With r²SCAN, we obtain for Nb3Mo5 (Amm2) a density ρ of 9.590 g/cm3, a mean nearest-neighbour distance of 2.748 angstrom, an a of 3.196 angstrom, a length of lattice vector b of 12.81 angstrom, a c lattice constant of 6.417 angstrom and a Nb-site bond length averaged over the 14 nearest neighbours of 2.967 angstrom. With r²SCAN, we obtain for Ca2GeS3 (P-3m1) (remark: without LO-TO splitting) a top zone-centre optical mode of 313 cm-1.